Computed values

AsBSi2 (space group #122) by LAK → directionally averaged hole effective mass (harmonic mean) 0.261 m_e
PbSSeSn (space group #6) by DFT-r2SCAN → directionally averaged hole effective mass (harmonic mean) 1.257 m_e
LiNb2O8Ta (space group #2) by r²SCAN+rVV10 (remark: doubtful) → directionally averaged hole effective mass (harmonic mean) 2.245 m_e
HfP2O6F2 (space group P-3m1) by rVV10 (remark: doubtful) → directionally averaged hole effective mass (harmonic mean) 2.251 m_e